First-principles data

r2SCAN+rVV10 gives SnSb2O3Br2 in P21/m a field gradient Vzz (Sn) of -19.6 ×10²¹ V/m², a field gradient's asymmetry (Sn) of 0.43, a field gradient Vzz (Sb) of -39.3 ×10²¹ V/m², a field gradient's asymmetry (Sb) of 0.33, a quadrupole coupling size (Sb) of 515 MHz and a highest NQR line (Sb) of 151 MHz. r²SCAN predicts that LaTaSi in P4/nmm (remark: metallic, and in good metals electrons carry most of the heat) has an electronic thermal conductivity by Wiedemann Franz at 300 K of 17 W/(m K), a bulk over shear modulus of 1.81, a longitudinal sound speed of 3.94 km/s, a transverse sound speed of 2.23 km/s, a mean sound speed of 2.48 km/s, a Debye temperature of 258 K and a minimum lattice thermal conductivity of 0.57 W/(m K). r²SCAN predicts that cubic Ga6 Pd7 Sc4 in Im-3m has a states at the Fermi level per eV per atom of its element (Sc 3d) of 0.75, a states at the Fermi level per eV per atom of its element (Pd 4d) of 0.16, a states at the Fermi level per eV per atom of its element (Ga 4s) of 0.049 and a states at the Fermi level per eV per atom of its element (Ga 4p) of 0.37. GW (G₀W₀@r2SCAN) gives cubic zinc chromite in Fd-3m a theoretical least direct gap of 3.94 eV, a theoretical band gap with spin-orbit coupling of 3.94 eV, a quasiparticle weight at valence top of 0.72 and a quasiparticle weight at conduction bottom of 0.74. r²SCAN predicts that tetragonal Al3 Fe4 Ta1 in P4/mmm has a states at Fermi level with spin-orbit coupling of 0.25 per eV per atom and a cohesive energy with spin-orbit coupling of 4.78 eV/atom. r²SCAN gives orthorhombic Ce2 Li1 Ni1 S5 in Cmc21 a volume of 19.8 Å³ per atom. r²SCAN predicts that hexagonal Pd1 Tm1 Zn1 in P-62m has a volume of 18.7 Å³ per atom. r2SCAN+rVV10 gives K2InGaBr4 in P2/m a theoretical band gap of 2.79 eV.